First-principles data

LDA+SOC predicts that a sheet of beta-GaSe (P63/mmc) (3 layers) has an E_vac − E_CBM of 4.33 eV. In the lab, GaSe (phase not stated) shows an electron affinity of 3.35 eV.
PBE+D3(BJ) gives the alpha-quartz germanium oxide(0001) surface (P3_121) (thickness t = 9.5 Å) an E_vac − E_CBM of 4.31 eV.
HSE06@PBE predicts that the (11-20) surface of wurtzite AlSb (P63mc) (10.9 Å film) has an E_vac − E_CBM of 3.66 eV. In experiments on AlSb (cubic, F-43m), the electron affinity is 3.6 eV.
DFT-PBE predicts that the (010) surface of KY2AgO4 (C2/m) (5.1 Å film) has an E_vac − E_CBM of 2.02 eV.
DFT-PBE gives the (100) surface of Ga3P2As (I-4m2) (7.7 Å film) an E_vac − E_CBM of 4.10 eV.
DFT (LDA) predicts that the (010) surface of Mg4SeTe3 (Cm) (6.8 Å film) has an E_vac − E_CBM of 3.36 eV.
PBE0@PBE predicts that the (010) surface of Cd2HgSTe2 (Imm2) (6.7 Å film) has an E_vac − E_CBM of 3.62 eV.
revPBE predicts that the rhombohedral AlScMgO4(11-20) surface (R3m) (thickness t = 4.9 Å) has an E_vac − E_CBM of 1.57 eV.
DFT-r2SCAN gives the rock-salt lithium fluoride(110) surface (thickness t = 10.1 Å) an E_vac − E_CBM of 0.61 eV. As measured, LiF (Fm-3m) has an electron affinity of 1 eV (nanostructure, 15 nm nanocrystalline film on Si(001), not epitaxial, (e).
PBEsol+D3(BJ) gives a (100)-oriented film of silicon dioxide (t ≈ 8 Å, outermost O atoms replaced with S) an E_vac − E_CBM of 3.77 eV.
optB88-vdW predicts that a (001)-oriented film of strontium sulphide (~9 Å thick) has an E_vac − E_CBM of 1.67 eV.
rev-vdW-DF2 gives a sheet of HfSSe (P21/m) (1 layer) an E_vac − E_CBM of 5.17 eV.
DFT (LDA) gives the rhombohedral In5As4Sb(11-20) surface (R3m) (thickness t = 6.6 Å) an E_vac − E_CBM of 4.64 eV.
DFT-PBEsol gives the orthorhombic Zn3MgO4(100) surface (Imm2) (thickness t = 6.9 Å) an E_vac − E_CBM of 4.08 eV.
DFT-PBE gives the trirutile magnesium ditantalate(001) surface (thickness t = 13.8 Å) an E_vac − E_CBM of 4.61 eV.
RPBE gives the cubic rubidium fluoride(001) surface (Fm-3m) (thickness t = 16.4 Å) an E_vac − E_CBM of 0.76 eV.